First-principles data

| formula | case | theory | remark | size of its energy difference between the two domains [eV] |
|---|---|---|---|---|
| Si in place of Hf paired with a vacancy of O at the 180° domain wall on (010) in polar orthorhombic (Pca21) HfO2 | with the tetragonal pattern kept and the polar layers in register, charge 0, defect at (0, 0, 0) and (0.25, -0.25, 0.25) of the non-polar parent's cell, 3-fold O site, one defect per 53 Å² of wall | PBEsol on r²SCAN+rVV10 geometries | not checked against measurements; the defect partly reverses its neighbours | 0.390 |
| polar orthorhombic Pca2₁ HfO2 with Y on an Hf site paired with a vacant O site at the 180° domain wall on (100) | tetragonal pattern reversed, polar layers in register, charge +1, defect at (0, 0, 0) and (-0.25, -0.25, -0.25) in the non-polar parent cell, 3-fold O site, one defect per 51 Å² of wall | LDA on r²SCAN+rVV10 geometries | not checked against measurements; the defect changes its form as the wall passes; uncorrected for its images' field, which can attract the wall | 0.758 |
| substitutional Al_Zr defect at the (100) 180° domain wall of Pca2_1 ZrO2 | tetragonal mode preserved across the wall, polar layers in registry, charge state -1, defect at (0, 0, 0) in the nonpolar parent cell, one defect per 51 Å² of wall | HSE06 on r²SCAN+rVV10 geometries | not checked against measurements; uncorrected for its images' field, which can attract the wall | 0.008 |